| Compound | Symmetry | Functional | Remark | ΔE_mix vs. I4/mmm Sc2SnO2 and I4/mmm Sc2GeO2 [meV per atom] |
|---|---|---|---|---|
| Sc4SnGeO4 | Cmmm | TPSS | doubtful: it includes the strain energy of another functional's geometry | 2.387 |